Simulation summary

Crystal & Space group & System & Theory & Remark & Result \\
\hline
monoclinic AlBiS$_2$ & C2/m & point defect Pb$_{Al}$, site fraction 1/8 & r2SCAN+SOC & doubtful & substitutional energy 3.6 eV \\
monoclinic ZrTi$_4$Pt$_3$Si$_8$ & Pm & point defect Co$_{Pt}$ (site 2 of 3), site fraction 1/6 & LDA & doubtful: it includes the strain energy of another functional's geometry & substitutional energy 0.1 eV \\
tetragonal NiCu$_6$Al & P4/mmm & point defect Ag$_{Cu}$ (next to 2 Al, 8 Cu and 2 Ni), site fraction 1/24 & r²SCAN & - & density of states N(E) averaged over approximately E$_F$ ± 0.4 eV 0.367 states/eV per atom \\
tetragonal FeCu$_8$(001) surface & I4/mmm & 7.1-Å-thick slab & HSE06 & not the ground state & magnetic moment per atom 0.4 μB/atom \\
trigonal RbFeO$_6$I(11$\bar{2}$0) surface & P312 & 7.5-Å-thick slab & vdW-DF-cx & doubtful: it includes the strain energy of another functional's geometry & γ$_{surf}$ 0.9 J/m² \\
tetragonal Y$_2$Pd$_2$Al & P4/mbm & point defect H$_{i}^{×}$, vs. pure elements, 30 atoms/cell & HSE06 & doubtful: it includes the strain energy of another functional's geometry & defect formation energy -0.3 eV \\
orthorhombic GaAlS$_3$ & Cmc2$_1$ & point defect V$_{Al}^{×}$, periodic cell with 30 atoms & TASK & - & total spin magnetic moment of the cell 2.929 μB; maximum site-projected spin moment 0.387 μB \\
monoclinic Ta$_{12}$Ag$_2$Ir$_{13}$ & C2 & far configuration & PBEsol & - & density of states N(E) averaged over approximately E$_F$ ± 0.4 eV 0.639 states/eV per atom \\
monoclinic ordered Ge$_{0.125}$Si$_{0.875}$ & P2/c & point defect P$_{Ge}$, site fraction 1/4 & PBEsol & - & substitutional energy 0.1 eV \\
hexagonal TiCrC & P$\bar{6}$2m & point defect B$_{C}$ (9-fold site), site fraction 1/9 & r²SCAN & doubtful: the average over energy may be far from the value at the Fermi level itself, and can even change the other way & density of states N(E) averaged over approximately E$_F$ ± 0.4 eV 0.321 states/eV per atom \\
rhombohedral Ca$_3$La$_2$ & R$\bar{3}$m & point defect H$_{i}^{×}$, in the calcium-rich limit, using a cell of 35 atoms & r2SCAN+SOC & doubtful: it includes the strain energy of another functional's geometry & defect formation energy -0.8 eV \\
tetragonal Tl$_2$SeI$_4$ & I4/mmm & point defect V$_{Tl}^{×}$, vs. pure elements, 28 atoms/cell & r2SCAN+rVV10 & doubtful: it includes the strain energy of another functional's geometry & defect formation energy 2.0 eV \\